Simulation summary

wurtzite-structure GaN containing 12.5 at.% zinc and 4.17 at.% tungsten relative to total cations, zero external stress, random alloy modelled by one Ga₄₀Zn₆W₂N₄₈ SQS | r2SCAN+rVV10 | (Z*_11 + Z*_22)/2 of N, mean, with axis 3 along c: -2.63 e | mean Z*_zz of N (z ∥ c): -2.79 e
wurtzite-structure GaN containing 33.3 at.% zinc and 16.7 at.% tantalum relative to total cations, zero external stress, random alloy modelled by one Ga₂₄Zn₁₆Ta₈N₄₈ SQS | r2SCAN+rVV10 | (Z*_11 + Z*_22)/2 of N, mean, with axis 3 along c: -2.68 e | mean Z*_zz of N (z ∥ c): -2.89 e
wurtzite GaN with Zn on 16.7% of the cation sites and Hf on 16.7% of the cation sites, (0001) film at +2% biaxial strain, one quasi-random Ga32Zn8Hf8N48 cell | r2SCAN+rVV10 | (Z*_11 + Z*_22)/2 of N, mean, with axis 3 along c: -2.75 e | mean Z*_zz of N (z ∥ c): -2.95 e
wurtzite AlN with Ca on 8.33% of the cation sites and Ti on 8.33% of the cation sites, (0001) film at 0% biaxial strain, one quasi-random Al40Ca4Ti4N48 cell | r2SCAN+rVV10 | (Z*_11 + Z*_22)/2 of N, mean, with axis 3 along c: -2.63 e | mean Z*_zz of N (z ∥ c): -2.80 e
wurtzite Al₀.₆₇Sc₀.₃₃N with 8.33% Ga on the cation sublattice, film orientation (0001), +2% biaxial strain, Al₂₈Sc₁₆Ga₄N₄₈ simulation cell, one quasi-random structure | r2SCAN+rVV10 | (Z*_11 + Z*_22)/2 of N, mean, with axis 3 along c: -2.77 e | mean Z*_zz of N (z ∥ c): -3.00 e
wurtzite GaN with Li on 4.17% of the cation sites and Si on 8.33% of the cation sites, stress-free, one quasi-random Ga42Si4Li2N48 cell | r2SCAN+rVV10 | (Z*_11 + Z*_22)/2 of N, mean, with axis 3 along c: -2.61 e | mean Z*_zz of N (z ∥ c): -2.73 e
wurtzite-structure GaN containing 4.17 at.% lithium and 8.33 at.% hafnium relative to total cations, zero external stress, random alloy modelled by one Ga₄₂Hf₄Li₂N₄₈ SQS | r2SCAN+rVV10 | (Z*_11 + Z*_22)/2 of N, mean, with axis 3 along c: -2.66 e | mean Z*_zz of N (z ∥ c): -2.81 e
wurtzite-structure GaN containing 4.17 at.% magnesium and 4.17 at.% hafnium relative to total cations, zero external stress, random alloy modelled by one Ga₄₄Mg₂Hf₂N₄₈ SQS | r2SCAN+rVV10 | (Z*_11 + Z*_22)/2 of N, mean, with axis 3 along c: -2.65 e | mean Z*_zz of N (z ∥ c): -2.79 e
wurtzite-structure AlN containing 8.33 at.% zinc and 4.17 at.% vanadium relative to total cations, zero external stress, random alloy modelled by one Al₄₂Zn₄V₂N₄₈ SQS | r2SCAN+rVV10 | (Z*_11 + Z*_22)/2 of N, mean, with axis 3 along c: -2.55 e | mean Z*_zz of N (z ∥ c): -2.70 e
wurtzite GaN with Mg on 16.7% of the cation sites and Zr on 16.7% of the cation sites, (0001) film at +2% biaxial strain, one quasi-random Ga32Mg8Zr8N48 cell | r2SCAN+rVV10 | (Z*_11 + Z*_22)/2 of N, mean, with axis 3 along c: -2.77 e | mean Z*_zz of N (z ∥ c): -2.97 e
wurtzite AlN with Zn on 16.7% of the cation sites and Hf on 16.7% of the cation sites, (0001) film at -1% biaxial strain, one quasi-random Al32Zn8Hf8N48 cell | r2SCAN+rVV10 | (Z*_11 + Z*_22)/2 of N, mean, with axis 3 along c: -2.66 e | mean Z*_zz of N (z ∥ c): -2.83 e
wurtzite Ga0.75Sc0.25N with La on 4.17% of the cation sites, stress-free, one quasi-random Ga34Sc12La2N48 cell | r2SCAN+rVV10 | (Z*_11 + Z*_22)/2 of N, mean, with axis 3 along c: -2.84 e | mean Z*_zz of N (z ∥ c): -2.97 e
wurtzite Al₀.₆₇Sc₀.₃₃N with 18.8% Be on the cation sublattice compensated by V_N on 6.25% of N sites, zero external stress, random alloy modelled by one Al₂₃Sc₁₆Be₉N₄₅ SQS | r2SCAN+rVV10 | (Z*_11 + Z*_22)/2 of N, mean, with axis 3 along c: -2.73 e | mean Z*_zz of N (z ∥ c): -2.92 e
wurtzite-structure AlN containing 12.5 at.% calcium and 12.5 at.% zirconium relative to total cations, zero external stress, random alloy modelled by one Al₃₆Ca₆Zr₆N₄₈ SQS | r2SCAN+rVV10 | (Z*_11 + Z*_22)/2 of N, mean, with axis 3 along c: -2.70 e | mean Z*_zz of N (z ∥ c): -2.84 e
wurtzite-structure AlN containing 16.7 at.% boron and 16.7 at.% gadolinium relative to total cations, zero external stress, random alloy modelled by one Al₃₂B₈Gd₈N₄₈ SQS | r2SCAN+rVV10 | (Z*_11 + Z*_22)/2 of N, mean, with axis 3 along c: -2.68 e | mean Z*_zz of N (z ∥ c): -2.87 e
wurtzite-structure AlN containing 12.5 at.% beryllium and 12.5 at.% zirconium relative to total cations, zero external stress, random alloy modelled by one Al₃₆Be₆Zr₆N₄₈ SQS | r2SCAN+rVV10 | (Z*_11 + Z*_22)/2 of N, mean, with axis 3 along c: -2.66 e | mean Z*_zz of N (z ∥ c): -2.85 e
wurtzite-structure AlN containing 16.7 at.% magnesium and 16.7 at.% zirconium relative to total cations, film orientation (0001), +2% biaxial strain, Al₃₂Mg₈Zr₈N₄₈ simulation cell, one quasi-random structure | r2SCAN+rVV10 | (Z*_11 + Z*_22)/2 of N, mean, with axis 3 along c: -2.69 e | mean Z*_zz of N (z ∥ c): -2.93 e
wurtzite Al₀.₇₅Sc₀.₂₅N in which Be replaces 4.17% of the cations and O replaces 4.17% of the anions, zero external stress, random alloy modelled by one Al₃₄Sc₁₂Be₂N₄₆O₂ SQS | r2SCAN+rVV10 | (Z*_11 + Z*_22)/2 of N, mean, with axis 3 along c: -2.68 e | mean Z*_zz of N (z ∥ c): -2.85 e | (Z*_11 + Z*_22)/2 of O, mean, with axis 3 along c: -2.23 e | mean Z*_zz of O (z ∥ c): -2.48 e
wurtzite Al₀.₇₅Sc₀.₂₅N with 8.33% La on the cation sublattice, zero external stress, random alloy modelled by one Al₃₂Sc₁₂La₄N₄₈ SQS | r2SCAN+rVV10 | (Z*_11 + Z*_22)/2 of N, mean, with axis 3 along c: -2.84 e | mean Z*_zz of N (z ∥ c): -2.98 e
wurtzite-structure AlN containing 8.33 at.% calcium and 8.33 at.% silicon relative to total cations, film orientation (0001), -3% biaxial strain, Al₄₀Ca₄Si₄N₄₈ simulation cell, one quasi-random structure | r2SCAN+rVV10 | (Z*_11 + Z*_22)/2 of N, mean, with axis 3 along c: -2.56 e | mean Z*_zz of N (z ∥ c): -2.70 e
wurtzite-structure AlN containing 8.33 at.% beryllium and 8.33 at.% zirconium relative to total cations, zero external stress, random alloy modelled by one Al₄₀Be₄Zr₄N₄₈ SQS | r2SCAN+rVV10 | (Z*_11 + Z*_22)/2 of N, mean, with axis 3 along c: -2.61 e | mean Z*_zz of N (z ∥ c): -2.81 e
wurtzite Al₀.₈₃Sc₀.₁₇N with 12.5% Y on the cation sublattice, zero external stress, random alloy modelled by one Al₃₄Sc₈Y₆N₄₈ SQS | r2SCAN+rVV10 | (Z*_11 + Z*_22)/2 of N, mean, with axis 3 along c: -2.75 e | mean Z*_zz of N (z ∥ c): -2.91 e
wurtzite-structure GaN containing 8.33 at.% magnesium and 8.33 at.% titanium relative to total cations, film orientation (0001), -2% biaxial strain, Ga₄₀Mg₄Ti₄N₄₈ simulation cell, one quasi-random structure | r2SCAN+rVV10 | (Z*_11 + Z*_22)/2 of N, mean, with axis 3 along c: -2.65 e | mean Z*_zz of N (z ∥ c): -2.83 e
wurtzite-structure AlN containing 8.33 at.% zinc and 8.33 at.% silicon relative to total cations, film orientation (0001), 0% biaxial strain, Al₄₀Zn₄Si₄N₄₈ simulation cell, one quasi-random structure | r2SCAN+rVV10 | (Z*_11 + Z*_22)/2 of N, mean, with axis 3 along c: -2.53 e | mean Z*_zz of N (z ∥ c): -2.69 e